Compound & Method & Result \\
\hline
ullmannite-type BiIrSe & DD-r²SCANH & theoretical band gap 1.0 eV \\
L12 Ni$_{3}$Si & SCAN & cell volume per atom 10 Å^3/atom \\